Calculated properties

Ga<sub>3</sub>Al<sub>3</sub>In<sub>2</sub>Te<sub>4</sub>S<sub>4</sub> (space group Cm, #8); DFT-LDA (remark: doubtful: it includes the strain energy of another functional's geometry); energy of mixing ΔE<sub>mix</sub> (reference states: InGa<sub>3</sub>Te<sub>2</sub>S<sub>2</sub> and InAl<sub>3</sub>Te<sub>2</sub>S<sub>2</sub>, both in space group P3m1) -12.30 meV atom⁻¹